Calculated properties

monoclinic SbS2 (P21); r2SCAN; r2SCAN high-frequency relative permittivity: 10.02
monoclinic La8Nb7VO32 (P2); r2SCAN; r2SCAN high-frequency relative permittivity: 4.45
cubic Ga3AlSb4 (P-43m); r2SCAN; r2SCAN high-frequency relative permittivity: 13.64
trigonal Sr5Nb4O15 (P-3c1); r2SCAN; r2SCAN high-frequency relative permittivity: 4.49